Simulation summary

crystal & space group & system & method & remark & result \\
\hline
rock-salt TaC & Fm-3m & Pt_Ta center, 1 of 16 replaced & DFT-r2SCAN & - & DOS near E_F (about ±0.4 eV) 0.336 states/eV per atom \\
In3GaSc2P6 & C222 & - & DFT-r2SCAN & - & electron effective mass 0.39 m0 \\
InNH5OF4 & P-1 & V_H^0 center (site 3 of 5), 24-atom host supercell & mBJ & - & computed energy separation between the highest filled and lowest empty states 5.559 eV \\
CoNi5(110) slab & P4/mmm & 6.9 Å thick film & DFT (LDA) & - & vacuum work function 5.2 eV \\
ZrTiSe2Te2 & P2/m & free-standing 2D crystal, 3-layer stack & r2SCAN+SOC & - & computed energy band gap 0.0 eV \\
TaCo2Ni & I-4m2 & - & SevenNet-0 (machine-learned potential) & - & C44 71.71 GPa; Voigt-Reuss-Hill Poisson ratio ν_VRH 0.392; aggregate compressional wave velocity V_P 4.779 km s⁻¹; polycrystalline shear wave velocity 2.011 km s⁻¹; Debye temperature Θ_D from the average sound velocity 294.0 K \\
FrAgGeF6 & P312 & F_i^0 center, 27-site supercell, all Δμ = 0 relative to the elemental phases & DFT-r2SCAN & - & E_form -1.3 eV \\
Sr2ZnAsBi & P-1 & Cs substituting for Sr (3-fold site), 1 in 12 & PET-MAD-S 1.6 (machine-learned potential) & - & substitutional energy 2.2 eV \\
Sr2H3NO6 & P-62m & Ba_Sr center, 1 of 4 replaced & r2SCAN+D4 & - & substitutional energy 0.3 eV \\
vacancy-ordered double perovskite Rb2HfCl6 & - & Ta_Hf center, 1 of 4 replaced & DD-PBE0 & - & computed energy separation between the highest filled and lowest empty states 3.347 eV; cell spin magnetic moment 1 μB; maximum atom-resolved spin moment 0.747 μB \\
Pd2Ag2Al(110) slab & I4/mmm & 4.1 Å thick film & r2SCAN+SOC & - & vacuum work function 4.5 eV \\
La3AgO6 & P2/m & Lu_La center (6-fold site), 1 of 12 replaced & DFT-r2SCAN & - & computed widest DOS gap near the Fermi level E_F 2.052 eV; computed energy separation between the highest filled and lowest empty states 1.381 eV \\
Ta7Mo & Im-3m & V_Ta^0 center (next to 2 Mo and 6 Ta), 32-atom host supercell & DFT-PBEsol & - & DOS near E_F (about ±0.4 eV) 1.083 states/eV per atom \\
MgIrRhAl & F-43m & - & r2SCAN+SOC & - & DOS near E_F (about ±0.2 eV) 0.255 states/eV per atom; average electron speed at the Fermi level 9.315 10⁵ m/s \\
Ni6In2SnSb(11-20) slab & P-6m2 & 4.1 Å thick film & DFT (LDA) & doubtful: it includes the strain energy of another functional's geometry & surface energy 1.3 J m⁻² \\
In3GaSb4 & P-4m2 & Ge_Ga center, 1 of 4 replaced & HISS & - & computed energy separation between the highest filled and lowest empty states 0.000 eV \\